First-principles data

At the r2SCAN meta-GGA level, a pair made of an In atom occupying a Ga lattice site and a Mg atom occupying a Ga lattice site (In_Ga–Mg_Ga) in GaN (charge -1, Cs symmetry, local vibrational mode: the 3rd highest of 3, in a phonon gap) shows an angle between the c axis and the displacement of the defect Mg atom of 2 deg.